Computed values

HSE06 predicts that Ba2ThO4 (space group I4/mmm) has a calculated minimum direct band gap of 4.53 eV.
In experiments on AgBiTe2 (phase not stated), the density is 8.14 g/cm³ (X-ray density). r2SCAN+rVV10 predicts that silver bismuth ditelluride (AgBiTe₂) (space group No. 156) has a ρ of 7.50 g cm⁻³, an energy above the lowest-energy combination of other phases of 27 meV per atom and an E_coh per atom of 2.85 eV/atom.
In the lab, Se (grey (trigonal), P3121) shows a band gap of 1.8 eV. HSE06 gives Se (space group C2/c) a calculated band gap of 0.66 eV.
r²SCAN gives MgCr2Se4 (space group Fd-3m) a ρ of 4.79 g cm⁻³, an energy above the lowest-energy combination of other phases of -16 meV per atom and an E_coh per atom of 3.72 eV/atom.
HSE06 gives Cs2HgSnPo4 (space group I-42m) a calculated band gap of 0.90 eV.
r2SCAN+U gives Ba₃Mo₂O₆ (space group No. 139) a magnetic moment of 0.00 μB per atom.
r2SCAN+U gives orthorhombic YFeO3 (space group Pnma) a G of 91 GPa and an E-modulus of 236 GPa.
PBE gives Rb2Mn3S4 (space group Ibam) a ΔEf of -0.94 eV/atom.
r2SCAN+D3 gives CuHgSCl (space group No. 51) a magnetic moment of 0.00 μB per atom.
an optimally tuned hybrid predicts that potassium hexafluorophosphate (KPF₆) (space group No. 148) has a calculated band gap of 14.43 eV.
PBE gives CsLi4Cl5 (space group Pmmn) a ρ of 2.43 g cm⁻³ and an E_coh per atom of 3.31 eV/atom.
HSE06 predicts that NaSbBr₆ (space group No. 148) has a calculated band gap of 1.98 eV.